Task: estimate the ωB97M-V without VV10//ωB97X-D3(BJ) result for gaseous Y(OH)3 (name: trihydroxoyttrium) (remark: not checked against measurements).
Answer: isotropic static electronic polarizability 7.29 Å³

Task: estimate the ωB97M-V without VV10//ωB97X-D3(BJ) result for gaseous Ti(NMe2)(OH)3 (name: (dimethylamido)trihydroxotitanium) (remark: not checked against measurements).
Answer: isotropic static electronic polarizability 12.9 Å³